HSE06 on r2SCAN+rVV10 geometries gives the 180° domain wall on (11-20) in wurtzite Al0.833Yb0.167N (the armchair inversion boundary, one random arrangement of 240 sites) (remark: not checked against measurements) a domain-wall energy of 252 mJ/m² and a mean E$_{b}$ for domain wall motion by one step, wall kept flat of 250 mJ/m².
ωB97M-V/SMD//B3LYP-D4 gives H$_{3}$PO$_{4}$-mediated Ge–O bond scission in the GeO$_{2}$ model cluster Ge(OH)$_{3}$-OGe(OH)$_{3}$ in water (extra explicit waters: 3, etchant: 1 M, mechanism: associative) (remark: this method missed its lab check) a Gibbs free energy barrier at 25 °C (largest rise from the reactants or any preceding minimum) of 39.0 kJ mol⁻¹, a log10 k (Eyring, per bond, k in s⁻¹, 25 °C, 1 M etchant) of 6.0 and a common logarithm of the per-bond second-order rate constant k$_{2}$ in L mol⁻¹ s⁻¹ (Eyring theory, 25 °C, infinite dilution) of 6.0.
HSE06-D3(BJ)//r2SCAN+rVV10 gives the reaction CCTBA → CO* + C11H10Co2O5* (dissociative adsorption) on clean (0001) facet of α-phase Al$_{2}$O$_{3}$ (surface supercell of 1.37 nm²) (remark: not checked against measurements; a more strongly bound state lies off this path) an E$_{ads}$ of the unreacted molecule (negative = bound) of -1.66 eV.
ωB97M-V/SMD//B3LYP-D4 gives the TS3 structure on the aqueous-phase pathway for Sn–O scission of Sn(OH)$_{3}$-OSn(OH)$_{3}$ (a molecular model of SnO$_{2}$) by the HF$_{2}$⁻ anion (1 further explicit water, etchant at 1 mol/L, a path on which the metal first binds the new group; at this point: Sn-F forms and H transfer) a Wiberg index of the scissile Sn–O bond to the leaving group of 0.38, an intrinsic atomic orbital (IAO) charge on the Sn center of 1.99 e, a partial charge on the leaving oxygen from intrinsic atomic orbital analysis of -0.86 e and a forming-bond Sn–F Wiberg index of 0.06.
HSE06 on r2SCAN geometries predicts that an O atom (bonded to 3 Ga at 1.86 to 1.97 Å) in non-crystalline InGaZnO$_{4}$ formed by cooling at 270 kelvin per picosecond (quenched sample no. 4, free of defects) (remark: such values missed their lab check; a learned potential made the glass) has a ¹⁷O quadrupole coupling C_Q (eQV_zz/h) of 6.44 MHz.
RPBE on r2SCAN+rVV10 geometries gives Na single atom + V_S(top) + V_S(bottom), same column, in free-standing 1H-MoS$_{2}$ monolayer (remark: the same calculation in r2SCAN+rVV10 missed its lab check) an E$_{bind}$ at the most favourable binding site, free-atom reference, positive when bound of 1.89 eV, a penetration transition-state energy vs. free atom of 4.63 eV, an energy at the global minimum site vs. adatom on the pristine sheet of -1.02 eV and a saddle-point energy for permeation through the sheet, relative to an adatom on the pristine sheet of 5.50 eV.
LDA gives h-BN-like bulk Al$_{0.75}$Sc$_{0.25}$N (layers kept flat) with 2.08% cation-site Mg and 2.08% anion-site O substitution (unstressed, disorder represented by a single Al$_{35}$Sc$_{12}$MgN$_{47}$O quasirandom cell) (remark: not checked against measurements) an a lattice parameter of 3.378 angstrom and a cell length c of 4.203 angstrom.
r2SCAN + T-matrix gives Ni on Si's site in 4H-SiC [P63mc] (4H polytype, hexagonal (h) Si site, charge -1, 3 unpaired electrons) (remark: not checked against measurements; the defect's scattering is probably a little low; a weak resonance can come from the cell's size; leaves out scattering by the defect's spin or reorientation) a resonant frequency of phonon–defect scattering of 5.9 THz.